Compound  Symmetry  Theory  Density [g cm⁻³]  ⟨d_NN⟩ [Å]  Unit cell dimension a [Å]  c lattice constant [Å]  Hf-site bond length averaged over the 6 nearest neighbours [Å]
HfSSe  P-6m2, no. 187  PBE+D3(BJ)  7.069  2.620  3.565  12.36  2.620